Computed values

HSE06 gives a (0001)-oriented film of Ni2Sn3 (~12 Å thick, outermost Sn replaced by Al) (remark: doubtful) a mean density of states in a window of roughly ±0.2 eV centred on E_F of 0.351 states/eV per atom.
HSE06 predicts that the (10-11) surface of AlB2 (space group P6/mmm) (18.3 Å film) (remark: doubtful) has an E_vac − E_F of 4.3 eV.
LDA predicts that the (100) surface of Mg3Si2 (space group P43212) (7.8 Å film) has an E_vac − E_F of 4.0 eV.
PBEsol predicts that LaZrSi(100) (space group P4/nmm) (4.3 Å thick) has an E_vac − E_F of 2.8 eV.
MACE-MPA-0 (machine-learned potential) predicts that BaAlAs2O8 (space group P-3m1) has a Hill shear modulus of 28.93 GPa, a VRH-averaged elastic modulus E of 76.10 GPa, a second-order elastic constant C11 of 142.2 GPa, a second-order elastic constant C12 of 69.05 GPa, a second-order elastic constant C13 of 35.42 GPa and a second-order elastic constant C33 of 86.56 GPa.
PBEsol predicts that Zr3O(11-20) (space group P6322) (11.2 Å thick) has an E_vac − E_F of 3.4 eV.
r2SCAN+D3(BJ) gives O at the S position (site 2 of 5) in Hf4S5Se2Te (space group Cm) (1-in-20 replacement) (remark: doubtful: the average over energy may be far from the value at the Fermi level itself, and can even change the other way) a mean density of states in a window of roughly ±0.4 eV centred on E_F of 0.127 states/eV per atom.
PBEsol predicts that the (11-20) surface of YTlSSe (space group P63mc) (8.0 Å film) has a VBM depth below vacuum of 4.6 eV.
r2SCAN predicts that Zn2Cd3STe4 (space group Cm) has a CBM effective mass of 0.11 mₑ.
r2SCAN+SOC gives a neutral Al monovacancy (5-fold site) in ordered BaIn2.5Al1.5 (space group P-4m2) (30-atom supercell, elemental reference states) (remark: doubtful: it includes the strain energy of another functional's geometry) a defect formation enthalpy ΔH_f of 0.9 eV.
r2SCAN predicts that MnRuNiAl (space group F-43m) has a lattice parameter a of 5.875 Å.
MACE-MPA-0 (machine-learned potential) predicts that Ti2V2SiC2 (space group C2/m) (remark: doubtful: it relaxed to a cell whose proportions differ from the given one's by over 8%) has a S-wave velocity of the polycrystalline material of 3.924 km/s and a Debye temperature derived from elastic moduli of 549.5 K.
HSE06 predicts that a (001) slab of baryte (BaSO4) (7.1 Å thick) has a VBM depth below vacuum of 7.9 eV.
r2SCAN gives Al at the Si position in Mo6GaSi (space group Pm-3) (1-in-4 replacement) a mean density of states in a window of roughly ±0.4 eV centred on E_F of 0.449 states/eV per atom.
r2SCAN gives Sb at the Te position in CuCo2Te4 (space group I41/amd) (1-in-16 replacement) a substitution energy of 0.5 eV.
r2SCAN+SOC predicts that the (010) surface of AuAl (space group Pnma) (7.0 Å film) has an E_vac − E_F of 4.3 eV.
PBEsol predicts that CaScSb (space group I4/mmm) has a bulk modulus B of 53 GPa.
r2SCAN predicts that the (010) surface of LaAu3Ge (space group Cm) (9.7 Å film) has a mean density of states in a window of roughly ±0.2 eV centred on E_F of 0.365 states/eV per atom.
HSE12 predicts that MnN(110) (space group I4/m) (15.8 Å thick) (remark: doubtful) has a theoretical energy band gap of 0.3 eV.
LDA predicts that a neutral Te vacancy (site 1 of 3) in WMo2Te6 (space group P-6m2) (36-atom cell, from the pure elements) (remark: doubtful: it includes the strain energy of another functional's geometry) has a defect formation enthalpy ΔH_f of 3.2 eV.
N12 predicts that ordered In0.25Al0.75Sb(11-20) (space group R3m) (8.8 Å thick) has an E_vac − E_CBM of 3.7 eV.
BEEF-vdW gives a (010) film of Sc3As2S (about 8 Å thick, with Ga for the outermost Sc) a mean density of states in a window of roughly ±0.2 eV centred on E_F of 0.290 states/eV per atom.
r2SCAN predicts that Cu substituting for Co in ZrCoZn4 (space group Pmma) (25% Cu) has a mean density of states in a window of roughly ±0.4 eV centred on E_F of 0.450 states/eV per atom.
r2SCAN+rVV10 gives the (10-10) surface of IrRh2CoAl4 (space group R-3m) (4.8 Å film) a net magnetic moment μ of 0.2 μB per atom.
r2SCAN+D3(BJ) gives Ba at the K position in KCuS (space group P63/mmc) (1-in-8 replacement) a substitution energy of 0.0 eV.
optPBE-vdW gives AuCrTe2(10-10) (space group R-3m) (6.8 Å thick) (remark: doubtful: it includes the strain energy of another functional's geometry) a γ_surf of 0.6 J/m^2.
HSE06 predicts that Ni at the Co position in Co2AlSi2 (space group P-3m1) (1-in-18 replacement) (remark: doubtful: it includes the strain energy of another functional's geometry) has a substitution energy of -0.7 eV.
PET-OMat-S (machine-learned potential) predicts that ZrTi3Cu2Au6 (space group I4mm) has a formation energy from the elements of -0.4 eV atom⁻¹.
PBEsol gives BaCa2MgSe4 (space group Cmcm) a formation energy from the elements of -1.8 eV atom⁻¹.
PBEsol predicts that NiYb(010) (space group Pnma) (5.8 Å thick) has a nearest-neighbor distance averaged over all atoms of 2.539 Å, a film thickness (nucleus to nucleus) of 3.965 Å and a separation of the closest pair of atoms of 2.278 Å.
PBEsol predicts that ZrTi2Fe3(110) (space group P4/mmm) (4.2 Å thick) has a net magnetic moment μ of 0.3 μB per atom.
MS-B86bl predicts that Sr2P(001) (space group Fd-3m) (12.5 Å thick) has a mean density of states in a window of roughly ±0.2 eV centred on E_F of 0.441 states/eV per atom.